| formula | space group | case | theory | remark | direct multiphonon capture cross-section at 300 K (hole capture at charge 0) [cm²] |
|---|---|---|---|---|---|
| monoclinic HfO2 | P2_1/c | substitutional In impurity at the Hf site neighboring an O vacancy defect (In_Hf–Vac_O), 3-coordinate O site, mean O–Hf bond length 2.08 Å, spin-only moments 0 μB (charge +1) and 1 μB (charge 0) | r²SCAN + one-dimensional multiphonon theory with HSE06 coupling | one charge is never the lowest (negative U); the host also self-traps holes; other routes probably dominate; such values missed their lab check badly, and real capture can be far faster | 1.2e-22 |